Computed values

We ran PBE+D3(BJ) on the neutral Se_S defect in Sb2SSeI2 in No. 11 (simulation box of 24 atoms) and found that its avg. 1NN radial relaxation around the defect (+ outward, − inward) is 0.042 Å and its largest displacement of a host atom is 0.063 Å.

When the neutral Si_Ni defect in NiSi2 in No. 225 (simulation box of 24 atoms) is calculated with DFT (PBEsol), the avg. 1NN radial relaxation around the defect (+ outward, − inward) is 0.078 Å and the largest displacement of a host atom is 0.078 Å.

We ran DFT (PBEsol) on the neutral Va_N defect (next to 2 Hf, 2 Ti and 2 Zr) in HfZr3Ti2N6 in No. 8 (simulation box of 36 atoms) and found that its avg. 1NN radial relaxation around the defect (+ outward, − inward) is 0.067 Å and its largest displacement of a host atom is 0.121 Å.

We ran DFT (r2SCAN) on the neutral Pt_Al defect (13-fold site) in PtNi3Al4 in No. 123 (simulation box of 32 atoms) and found that its avg. 1NN radial relaxation around the defect (+ outward, − inward) is 0.059 Å and its largest displacement of a host atom is 0.159 Å.

We ran DFT (PBEsol) on the neutral Va_Ga defect (next to 3 N) in Ga3AlN3As in No. 156 (simulation box of 32 atoms) and found that its avg. 1NN radial relaxation around the defect (+ outward, − inward) is -0.064 Å and its largest displacement of a host atom is 2.154 Å.

We ran DFT (PBEsol) on the neutral Va_Hf defect in ferroelectric orthorhombic HfO2 (simulation box of 24 atoms) and found that its avg. 1NN radial relaxation around the defect (+ outward, − inward) is 0.230 Å and its largest displacement of a host atom is 0.863 Å.

When a neutral O vacancy (site 2 of 2) in InGa2AlO6 in R3 (40-atom cell) is calculated with DFT (PBEsol), the avg. 1NN radial relaxation around the defect (+ outward, − inward) is -0.047 Å and the largest displacement of a host atom is 0.374 Å.

We ran DFT (r2SCAN) on the neutral Va_C defect (next to 5 Nb and 1 Ti) in TiTaNb2C4 in No. 99 (simulation box of 32 atoms) and found that its avg. 1NN radial relaxation around the defect (+ outward, − inward) is 0.083 Å and its largest displacement of a host atom is 0.099 Å.

When a neutral As vacancy (next to 1 Ga and 3 In) in InGaPAs in Cm (36-atom cell) is calculated with DFT (PBE), the avg. 1NN radial relaxation around the defect (+ outward, − inward) is -0.313 Å and the largest displacement of a host atom is 0.613 Å.

We ran DFT (PBEsol) on the neutral Ge_Li defect in Li2Ag4SnGe in No. 166 (simulation box of 32 atoms) and found that its avg. 1NN radial relaxation around the defect (+ outward, − inward) is 0.041 Å and its largest displacement of a host atom is 0.195 Å.

We ran DFT (r2SCAN) on the neutral Va_In defect (next to 6 Te) in In4Te3 in No. 166 (simulation box of 28 atoms) and found that its avg. 1NN radial relaxation around the defect (+ outward, − inward) is 0.018 Å and its largest displacement of a host atom is 0.196 Å.

When the neutral Al_V defect in 211 MAX phase V2AlC (simulation box of 32 atoms) is calculated with DFT (r2SCAN), the avg. 1NN radial relaxation around the defect (+ outward, − inward) is 0.031 Å and the largest displacement of a host atom is 0.043 Å.

When the neutral Va_Zn defect in La2NiZnO6 in No. 148 (simulation box of 40 atoms) is calculated with DFT (PBEsol), the avg. 1NN radial relaxation around the defect (+ outward, − inward) is -0.001 Å and the largest displacement of a host atom is 0.153 Å.

We ran DFT (PBEsol) on the neutral Ni_P defect in NiSi3P4 in No. 121 (simulation box of 32 atoms) and found that its avg. 1NN radial relaxation around the defect (+ outward, − inward) is -0.038 Å and its largest displacement of a host atom is 0.479 Å.

When a neutral Hf-on-Zr antisite in HfZrO4 in P-4m2 (48-atom cell) is calculated with DFT (PBEsol), the avg. 1NN radial relaxation around the defect (+ outward, − inward) is -0.008 Å and the largest displacement of a host atom is 0.009 Å.

When a neutral Zn vacancy (next to 3 S and 1 Se) in Zn3SSeTe in P3m1 (24-atom cell) is calculated with DFT (PBE), the avg. 1NN radial relaxation around the defect (+ outward, − inward) is -0.005 Å and the largest displacement of a host atom is 0.150 Å.